First-principles data

SnGeSSe in SnS-type monolayer form, Ge and S up, Sn and Se down (relaxed from a polar start) was studied in LDA (remark: not checked against measurements), where its energy of the valence band top measured from the vacuum level above equals -4.878 eV and its CBM vs. vacuum (top surface) equals -4.031 eV.

an antiparallel bilayer of CdI2-type ZnBr2 on ZrSe2 in AbC BaC stacking (sites lettered from the bottom, anions in capitals, strained to a common lattice) was studied in r²SCAN+rVV10 (remark: not checked against measurements), where its VBM at Γ relative to the vacuum level above equals -5.867 eV, its layer-projected weight of the valence band maximum (VBM) on layer 1 from the bottom equals 100 %, its layer-projected weight of the valence band maximum (VBM) on layer 2 from the bottom equals 0.00 %, its CBM energy at the M point referenced to the top-surface vacuum level equals -5.133 eV, its CBM weight on layer 1 from the bottom equals 99 % and its CBM weight on layer 2 from the bottom equals 1 %.

a stack of two identically oriented CaI2 monolayers arranged as AbC AbC (sites lettered from the bottom, anions in capitals) was studied in optB86b-vdW (remark: not checked against measurements), where its energy of the valence band top measured from the vacuum level above equals -6.739 eV and its CBM vs. vacuum (top surface) equals -3.034 eV.

2L GaSe in the parallel AbbA BccB structure (at +4% biaxial strain, sites lettered from the bottom, anions in capitals) was studied in rev-vdW-DF2 (remark: not checked against measurements), where its energy of the valence band top measured from the vacuum level above equals -5.575 eV and its CBM vs. vacuum (top surface) equals -4.976 eV.

Within optB86b-vdW, a bilayer of HfSSe (S-Hf-Se from the bottom) on ZrS2 in AbC AbC stacking (sites lettered from the bottom, anions in capitals, strained to a common lattice) (remark: not checked against measurements) is found to have an energy of the valence band top measured from the vacuum level above of -5.853 eV and a CBM vs. vacuum (top surface) of -5.423 eV.

Within rev-vdW-DF2, ZrSSe(Se-Zr-S)/ZrSe2 in AbC AbC stacking, ZrSSe on top and its atoms listed from the bottom (sites lettered from the bottom, anions in capitals, strained to a common lattice) (remark: not checked against measurements) is found to have an energy of the valence band top measured from the vacuum level above of -5.645 eV and a CBM vs. vacuum (top surface) of -5.356 eV.

Within rev-vdW-DF2, monolayer HfSe2 on a polar monolayer of α-In2Se3-type Al2Se3 (1×1 on 1×1 cells, the polar layer strained to fit, the polar layer's dipole away from HfSe2, which lies on its sixfold side) (remark: not checked against measurements) is found to have an energy of the valence band top measured from the vacuum level above of -5.682 eV and a CBM vs. vacuum (top surface) of -5.217 eV.

Within rev-vdW-DF2 with spin-orbit coupling, an antiparallel bilayer of MoGe2N4 in AbBcBbA BaAcAaB stacking (sites lettered from the bottom, anions in capitals) (remark: not checked against measurements) is found to have an E_VBM relative to the top-surface vacuum level, at k = Γ + 0.06(K − Γ) of -5.655 eV, a layer-projected weight of the valence band maximum (VBM) on layer 1 from the bottom of 50 %, a layer-projected weight of the valence band maximum (VBM) on layer 2 from the bottom of 50 %, a K-point conduction-band minimum (CBM) measured from the upper-surface vacuum level of -4.752 eV, a CBM weight on layer 1 from the bottom of 50 % and a CBM weight on layer 2 from the bottom of 50 %.

Within optB86b-vdW, single-layer HfSe2 capped with an oppositely oriented MgBr2 monolayer in the AbC AcB arrangement (sites lettered from the bottom, anions in capitals, strained to a common lattice) (remark: not checked against measurements) is found to have an energy of the valence band top measured from the vacuum level above of -5.586 eV and a CBM vs. vacuum (top surface) of -4.979 eV.

a bilayer of PtSSe (S-Pt-Se from the bottom) in AbC BaC stacking (sites lettered from the bottom, anions in capitals) was studied in optB86b-vdW (remark: not checked against measurements), where its energy of the valence band top measured from the vacuum level above equals -5.060 eV and its CBM vs. vacuum (top surface) equals -4.328 eV.

Within r²SCAN+rVV10, α-In2Se3-type Al2SSe2 QL, atomic order S-Al-Se-Al-Se (bottom first) (the polar form is the one with its fourfold metal below, in the reversed form with its fourfold metal above, on the polar form's lattice) (remark: not checked against measurements) is found to have a VBM energy at 0.12 of the Γ→M path referenced to the vacuum level above of -5.010 eV and a CBM energy at the M point referenced to the top-surface vacuum level of -2.817 eV.

a bilayer of GaSe-type GaInSe2 (Se-Ga-In-Se from the bottom) on ZrSe2 in AbC BccB stacking (sites lettered from the bottom, anions in capitals, strained to a common lattice) was studied in rev-vdW-DF2 with spin-orbit coupling (remark: not checked against measurements), where its VBM at Γ relative to the vacuum level above equals -5.943 eV, its layer-projected weight of the valence band maximum (VBM) on layer 1 from the bottom equals 1 %, its layer-projected weight of the valence band maximum (VBM) on layer 2 from the bottom equals 99 %, its CBM energy at the M point referenced to the top-surface vacuum level equals -5.524 eV, its CBM weight on layer 1 from the bottom equals 99 % and its CBM weight on layer 2 from the bottom equals 1 %.